First-principles data

Task: estimate the r²SCAN result for InZr4C2Se in P-6m2, no. 187.
Answer: lattice parameter along the a axis 3.422 angstrom and lattice parameter c 13.79 angstrom

Q: What does r2SCAN+rVV10 give for a Fe substitutional on Zn (next to 3 Se and 1 Te) in Zn3Se2Te in C222, no. 21 (1 in 12)?
A: The calculated largest energy gap near the Fermi level is 0.869 eV and the calculated energy gap between occupied and unoccupied states is 0.869 eV.

Q: What does r2SCAN+rVV10 give for S substituting for Te (site 1 of 6) in TiMo3Se2Te6 in P3m1 (1 in 18)?
A: The substitutional energy is -1.00 eV.

Task: estimate the PBEsol+DMFT result for the (100) face of Cu2MnMgS4 in I-42m, no. 121 (5.3 Å film).
Answer: largest persistent d-electron local moment in the paramagnet 3.552 μB and largest instantaneous d-shell magnetic moment 3.751 μB

Task: estimate the GGA-PBEsol result for ordered MgSn0.25Ge0.75N2 in P1, no. 1.
Answer: electron band mass 0.22 m0

Q: What does DFT-LDA give for a W substitutional on Zr in Co4NbZr in F-43m, no. 216 (1 in 4)?
A: The mean density of states in a window of roughly ±0.4 eV centred on E_F is 1.526 states/eV per atom, the spin polarisation near the Fermi level is -11.03 %, the net spin magnetisation per cell is 5.809 μB and the largest on-site spin moment is 0.549 μB.

Q: What does DFT-LDA give for the (100) surface of Ti4MoIr3 in I4/mmm (10.9 Å film)?
A: The mean density of states in a window of roughly ±0.2 eV centred on E_F is 0.651 states/eV per atom.

Task: estimate the HSE result for the (001) face of CuZrHfSi4 in Cmcm, no. 63 (5.5 Å film).
Answer: mean density of states in a window of roughly ±0.2 eV centred on E_F 0.413 states/eV per atom

Task: estimate the r2SCAN+rVV10 result for the (100) surface of CrSnO4 in I-4m2 (3.8 Å film).
Answer: largest on-site spin moment 1.656 μB

Task: estimate the DFT-LDA result for an ultrathin sheet of ordered W0.75Mo0.25S1.75Se0.25 in Pm, no. 6 (1 layer) (remark: doubtful).
Answer: ionisation energy 5.85 eV

Task: estimate the r2SCAN+D3(BJ) result for Ga2Ca2O5 in Ima2, no. 46.
Answer: calculated largest energy gap near the Fermi level 3.057 eV and calculated energy gap between occupied and unoccupied states 3.057 eV

Q: What does r2SCAN+D3(BJ) give for an ultrathin sheet of In2S3 in Cm, no. 8 (3 layers) (remark: doubtful)?
A: The harmonic average of the effective mass of holes over crystal directions is 2.744 m0.

Task: estimate the optPBE-vdW result for AlZn5Y6 in Cmmm, no. 65.
Answer: mean density of states in a window of roughly ±0.4 eV centred on E_F 0.854 states/eV per atom

Q: What does r2SCAN-L give for a neutral vanadium-on-Pd antisite defect (14-fold site) in Pd4V3 in P6/mmm, no. 191 (28-atom cell, Pd-rich) (remark: doubtful: it includes the strain energy of another functional's geometry)?
A: The formation energy E_f is 0.84 eV.

Q: What does r2SCAN+SOC give for an As substitutional on S (next to 2 Ca and 4 Sn) in Sn3CaS4 in Cmmm, no. 65 (1 in 16)?
A: The calculated energy gap between occupied and unoccupied states is 0.000 eV.

Task: estimate the PBEsol+D3(BJ) result for Zn2PBr in I-42d, no. 122.
Answer: electron band mass 0.15 m0

Q: What does MS0 give for a Li substitutional on Ni in CuAl2-type NiTa2 (1 in 8) (remark: doubtful: it includes the strain energy of another functional's geometry)?
A: The substitutional energy is 2.54 eV.

Q: What does HISS give for the (100) face of SnY5Se4 in I4/m, no. 87 (13.7 Å film)?
A: The E_vac − E_F is 2.70 eV.

Q: What does r2SCAN+D3(BJ) give for the (100) face of CdK2Cl4 in C2/m, no. 12 (11.5 Å film)?
A: The ionisation energy is 6.48 eV.

Task: estimate the SCAN result for P substituting for C (site 2 of 5) in SnSi4C5 in Cm (1 in 15) (remark: doubtful: it includes the strain energy of another functional's geometry).
Answer: substitutional energy 1.77 eV

Q: What does HSE03 give for the (001) surface of RuRh5Al6 in Immm (12.6 Å film)?
A: The mean density of states in a window of roughly ±0.2 eV centred on E_F is 0.270 states/eV per atom.

Q: What does r²SCAN give for ordered Cu2ZnGeSe0.5S1.5Te2 in Cm, no. 8?
A: The ρ is 5.465 g/cc, the mean nearest-neighbour (NN) spacing is 2.384 angstrom, the lattice parameter along the a axis is 11.34 angstrom, the unit-cell edge length b is 8.142 angstrom, the lattice parameter c is 8.001 angstrom and the angle between the a and c axes of the conventional cell is 90.11 degrees.

Q: What does HSE give for a neutral Te-on-Ni antisite defect in NiTeO2 in R-3m, no. 166 (32-atom cell)?
A: The largest on-site spin moment is 1.734 μB.

Q: What does r2SCAN+D3(BJ) give for ordered WTe1.75S0.25 in Pm, no. 6?
A: The ΔH_f is -0.17 eV atom⁻¹.